intergranular diffusion of F along the Σ5 (210)[001] symmetrical tilt boundary in fcc Rh by PBEsol (remark: the same calculation in r2SCAN missed its lab check) → Q ∥ [001] (incl. any defect formation) 0.79 eV, Q ∥ [1-20] (incl. any defect formation) 1.25 eV, activation energy in the easiest direction minus the bulk value -1.68 eV, activation energy in the easiest direction minus the bulk value, plus the segregation energy -3.07 eV
P diffusion in fcc Ir (bulk) by RPBE (remark: the same calculation in r2SCAN missed its lab check) → sum of migration energy and any defect formation energy 2.06 eV
Cl diffusion along the Σ13 (320)[001] symmetric tilt grain boundary in fcc Cu by RPBE (remark: the same calculation in r2SCAN missed its lab check) → Q ∥ [001] (incl. any defect formation) 0.98 eV, Q ∥ [2-30] (incl. any defect formation) 1.32 eV
Co diffusion along the (11-23)[1-100] symmetric tilt grain boundary in hcp Ru by RPBE (remark: the same calculation in r2SCAN missed its lab check) → Q ∥ [1-100] (incl. any defect formation) 1.54 eV
Ru diffusion along the Σ3 (112)[1-10] symmetric tilt grain boundary in bcc Mo by PBEsol (remark: the same calculation in r2SCAN missed its lab check) → Q ∥ [1-10] (incl. any defect formation) 3.81 eV, Q ∥ [11-1] (incl. any defect formation) 3.85 eV, activation energy in the easiest direction minus the bulk value 0.05 eV, activation energy in the easiest direction minus the bulk value, plus the segregation energy -0.37 eV